- InNa6Cl8 [#225]: DFT-HSE06 sizes of the largest moments within atomic spheres (In) 0.34 μB
- AuPdAg2Cl6 [#1]: DFT-HSE06 sizes of the largest moments within atomic spheres (Au) 0.42 μB, sizes of the largest moments within atomic spheres (Cl) 0.12 μB
- Rh2Sr3O7 [#139]: DFT-HSE06 sizes of the largest moments within atomic spheres (Rh) 0.53 μB, sizes of the largest moments within atomic spheres (O) 0.16 μB
- NiP2TeO9 [#62]: DFT-HSE06 sizes of the largest moments within atomic spheres (Ni) 1.73 μB
- PdNiZnO4 [#74]: DFT-HSE06 sizes of the largest moments within atomic spheres (Ni) 1.70 μB
- V4O3F9 [P1]: DFT-HSE06 sizes of the largest moments within atomic spheres (V) 1.49 μB, sizes of the largest moments within atomic spheres (O) 0.15 μB
- NiCoAs2S2 [P21]: DFT-HSE06 sizes of the largest moments within atomic spheres (Ni) 0.94 μB, sizes of the largest moments within atomic spheres (Co) 0.53 μB, sizes of the largest moments within atomic spheres (As) 0.11 μB
- K2BaCu(NO2)6 [Fmmm]: DFT-HSE06 sizes of the largest moments within atomic spheres (Cu) 0.67 μB
- Ti3IrTe6 [R-3]: DFT-HSE06 sizes of the largest moments within atomic spheres (Ti) 0.83 μB
- VNaKO3 [#15]: DFT-HSE06 sizes of the largest moments within atomic spheres (V) 0.73 μB
- SrCuBe2F8 [C2/m]: DFT-HSE06 sizes of the largest moments within atomic spheres (Cu) 0.83 μB
- TaBa3O6 [#12]: DFT-HSE06 sizes of the largest moments within atomic spheres (O) 0.29 μB
- C14H20MnN2O14 [#2]: DFT-HSE06 sizes of the largest moments within atomic spheres (Mn) 4.30 μB
- VNa2Cs3F9 [#12]: DFT-HSE06 sizes of the largest moments within atomic spheres (V) 0.78 μB
- Pd2Ni3CuTe8 [#160]: DFT-HSE06 sizes of the largest moments within atomic spheres (Ni) 0.90 μB
- zirconium(II) chloride (ZrCl2) [#2]: DFT-HSE06 sizes of the largest moments within atomic spheres (Zr) 0.19 μB
- Li2FeAlO4 [Pc]: DFT-HSE06 sizes of the largest moments within atomic spheres (Fe) 3.84 μB, sizes of the largest moments within atomic spheres (O) 0.15 μB
- Cu3SmPb2Sr2O8 [#123]: DFT-HSE06 (remark: 4f moments left out) sizes of the largest moments within atomic spheres (Cu) 0.68 μB
- rhodium(II) oxide (RhO) [#131]: DFT-HSE06 sizes of the largest moments within atomic spheres (Rh) 0.27 μB
- Sr2CoReO6 [R-3]: DFT-HSE06 sizes of the largest moments within atomic spheres (Co) 2.62 μB, sizes of the largest moments within atomic spheres (Re) 0.42 μB
- MoCa2F8 [#12]: DFT-HSE06 sizes of the largest moments within atomic spheres (Mo) 1.16 μB
- Mo3KCs2F12 [#166]: DFT-HSE06 sizes of the largest moments within atomic spheres (Mo) 1.69 μB
- VMnLiO4 [#63]: DFT-HSE06 sizes of the largest moments within atomic spheres (Mn) 4.21 μB
- Li4Mn3O7 [P-1]: DFT-HSE06 sizes of the largest moments within atomic spheres (Mn) 3.29 μB
- SbP4O12 [#15]: DFT-HSE06 sizes of the largest moments within atomic spheres (Sb) 0.21 μB
- CoTl3Na3Br8 [#166]: DFT-HSE06 sizes of the largest moments within atomic spheres (Co) 2.71 μB
- V2Ca3Si3O12 [#2]: DFT-HSE06 sizes of the largest moments within atomic spheres (V) 1.56 μB
- Cs3TlNi2F9 [P-3m1]: DFT-HSE06 sizes of the largest moments within atomic spheres (Ni) 1.73 μB, sizes of the largest moments within atomic spheres (Tl) 0.24 μB
- InMnF3 [#221]: DFT-HSE06 sizes of the largest moments within atomic spheres (Mn) 4.27 μB
- PtCsS2 [#63]: DFT-HSE06 sizes of the largest moments within atomic spheres (Pt) 0.27 μB, sizes of the largest moments within atomic spheres (S) 0.21 μB
- CsLi2CeCl6 [R-3]: DFT-HSE06 sizes of the largest moments within atomic spheres (Ce) 0.98 μB
- beta-RbMnCl3·2H2O: DFT-HSE06 sizes of the largest moments within atomic spheres (Mn) 4.28 μB